Simulation summary

Q: What does r²SCAN give for K2ZnSnF6 (No. 148)?
A: The average Bader volume per K atom is 19.5 Å3, the average Bader volume per Zn atom is 8.6 Å3, the average Bader volume per Sn atom is 18.8 Å3 and the average Bader volume per F atom is 15.6 Å3.

Q: What does r²SCAN give for YNbCo2Sb2 (No. 31)?
A: The average Bader volume per Y atom is 15.0 Å3, the average Bader volume per Nb atom is 15.4 Å3, the average Bader volume per Co atom is 15.6 Å3 and the average Bader volume per Sb atom is 26.3 Å3.

Task: estimate the r²SCAN result for TaWCo6 (No. 187).
Answer: average Bader volume per Ta atom 12.3 Å3, average Bader volume per W atom 13.9 Å3 and average Bader volume per Co atom 11.3 Å3

Q: What does r²SCAN give for Sc2ZrAg (No. 44)?
A: The average Bader volume per Sc atom is 14.2 Å3, the average Bader volume per Zr atom is 28.7 Å3 and the average Bader volume per Ag atom is 30.2 Å3.

Task: estimate the r²SCAN result for NbV2W2 (No. 166).
Answer: average Bader volume per Nb atom 14.8 Å3, average Bader volume per V atom 11.3 Å3 and average Bader volume per W atom 19.5 Å3

Task: estimate the r²SCAN result for Y2Ni (No. 12).
Answer: average Bader volume per Y atom 22.8 Å3 and average Bader volume per Ni atom 28.0 Å3

Task: estimate the r²SCAN result for monoclinic lanthanum orthotantalate.
Answer: average Bader volume per La atom 18.2 Å3, average Bader volume per Ta atom 9.1 Å3 and average Bader volume per O atom 13.7 Å3

Task: estimate the r²SCAN result for BaCaAg17 (No. 160).
Answer: average Bader volume per Ba atom 25.8 Å3, average Bader volume per Ca atom 15.8 Å3 and average Bader volume per Ag atom 20.0 Å3